Simulation summary

Al2ZnSe4 (P-42m, no. 111), Ga replacing Zn (GaZn), site fraction 1/8
functional: WC
remark: doubtful
total spin moment ms of the cell: 0.500 μB
maximum atom-resolved spin moment: 0.107 μB